GW (G0W0 from r2SCAN) predicts that BaAg$_2$GeSSe$_3$ [P1] has a calculated band gap E$_g$ of 1.30 eV. HSE06+D3 predicts that BiN9 [R-3] has a calculated band gap E$_g$ of 3.76 eV. r2SCAN predicts that Nb2Pd4InGa [Pmmm] has a calculated band gap E$_g$ of 0.00 eV. LDA gives TiFe$_2$In [P4/mmm] (ferromagnetic alignment) a calculated band gap E$_g$ of 0.00 eV. Experimentally, BaTiO3 (Pm-3m) has a band gap of 3.41 eV (thermal gap from high-temperature equilibrium conductivity (above 600 C), conductivity minimum vs PO2). PBEsol+U predicts that cubic barium titanate [Pm$\bar{3}$m] has a calculated band gap E$_g$ of 2.10 eV. SCAN predicts that ordered PbSn0.5Si0.5Sb2 [I-4, No. 82] (at 3 gigapascals) has a calculated band gap E$_g$ of 0.00 eV. r2SCANh predicts that C$_6$H$_5$FN$_2$ [P$\bar{1}$] (external pressure of 1.5 GPa) has a calculated band gap E$_g$ of 4.34 eV. PBEsol+DMFT predicts that Ti2V2CN3 [Cmmm] (+1.2% uniaxial strain along [001]) has a calculated band gap E$_g$ of 0.00 eV.